## CdMg4Se3Te2 [Cm]
MACE-MPA-0 (machine-learned potential) results
volume: 30.3 Å³ per atom

## LaPtPd2Ga2 intermetallic [Cmmm], -1.2% biaxial strain in the (010) plane
PBEsol+DMFT results
largest lasting moment of a d shell in the paramagnet: 0.017 μB
largest instantaneous moment of a d shell: 0.742 μB
mass enhancement of the quasiparticles: 1.010